DFT results

crystal; symmetry; system; functional; result
Zn8S3Te5; Pm; Al substituting for Zn (site 6 of 8), 1 in 16; r2SCAN meta-GGA; "unit-cell edge length a 9.869 Å; length of lattice vector b 4.172 Å; length of lattice vector c 9.869 Å; mean dopant–neighbour distance over the 4 closest atoms 2.531 Å; volume change per atom 1.264 %"
SiTe; P-3m1; I substituting for Te (site 3 of 3), 1 in 24; r2SCAN+rVV10; "unit-cell edge length a 3.865 Å; length of lattice vector c 23.93 Å; mean dopant–neighbour distance over the 3 closest atoms 2.973 Å; volume change per atom 0.212 %"
Al1 Ga3 Li8 Rh4; P4̄3m, #215; substitutional Hg on the Ga site, 1 of 6 replaced; r2SCAN meta-GGA; "unit-cell edge length a 5.984 Å; mean dopant–neighbour distance over the 8 closest atoms 2.687 Å; volume change per atom 2.072 %"
Ni4 Pd1 Sc1; F4̄3m, #216; substitutional Zr on the Sc site, 1 of 4 replaced; r2SCAN meta-GGA; "unit-cell edge length a 6.711 Å; mean dopant–neighbour distance over the 16 closest atoms 2.814 Å; volume change per atom 0.242 %"
Cd1 Se2 Te1 Zn2; P3m1, #156; -; HSE06 hybrid DFT; "unit-cell edge length a 4.240 Å; length of lattice vector c 10.40 Å; calculated density 5.423 g/cc; nearest-neighbor distance averaged over all atoms 2.519 Å; shortest interatomic distance 2.463 Å"
Ti4AlN3; P63/mmc; Cd substituting for Ti (3-fold site), 3.12% Cd; r2SCAN meta-GGA; "unit-cell edge length a 2.984 Å; length of lattice vector c 23.55 Å; mean dopant–neighbour distance over the 3 closest atoms 2.511 Å; volume change per atom 0.865 %"
monoclinic AlNbO₄; C2/m, #12; substitutional Mn on the Nb site, 1 of 6 replaced; HSE06 hybrid DFT; "unit-cell edge length a 12.03 Å; length of lattice vector b 3.746 Å; length of lattice vector c 6.424 Å; mean dopant–neighbour distance over the 6 closest atoms 1.893 Å; volume change per atom -1.503 %"
Al3 Ni4 Zn1; P4/mmm, #123; substitutional Cd on the Al site (site 1 of 2), 1 of 12 replaced; r2SCAN meta-GGA; "unit-cell edge length a 2.885 Å; length of lattice vector c 11.43 Å; mean dopant–neighbour distance over the 8 closest atoms 2.602 Å; volume change per atom 1.690 %"